r²SCAN+rVV10 gives CuAl (001) [C2/m] grown on PdAs2 (100) [Pa-3] an interfacial work of separation of 1.98 J/m^2, a minimum atom–atom distance between film and substrate of 2.25 Å and a contact potential difference of -0.651 eV.